Formula	Symmetry	Theory	Result
Cu2HgPbS4	I-42m	PET-MAD-S 1.6 (machine-learned potential)	bulk elastic modulus 65 GPa
monoclinic Ti3PtSi4	Pm	r2SCAN	formation enthalpy -0.60 eV/atom